Calculated properties

r2SCAN meta-GGA predicts that a free-standing 0.69 nm thick (100) film of NbAs [I41md] (4 atomic layers, with 2.4 O atoms/nm² adsorbed in an ordered layer on the top face) (remark: not checked against measurements) has an E_ads per O atom (vs. ½ O2, negative = exothermic, ZPE excluded) of -5.40 eV.

PBEsol on rescaled r2SCAN geometries gives a freestanding (111) thin film (t = 3.07 nm) of scandium trialuminide (Al3Sc) [#221] (13 atomic planes, ordered array of 3.5 O adatoms per nm² on the upper surface) (remark: not checked against measurements) an E_ads per O atom (vs. ½ O2, negative = exothermic, ZPE excluded) of -4.64 eV.

PBEsol on rescaled r2SCAN geometries predicts that a freestanding (0001) thin film (t = 3.02 nm) of molybdenum phosphide (MoP) [#187] (19 atomic layers, Mo-terminated on both sides, ordered O adlayer of 5.5 atoms/nm² on the top surface) (remark: not checked against measurements) has an E_ads per O atom (vs. ½ O2, negative = exothermic, ZPE excluded) of -4.37 eV.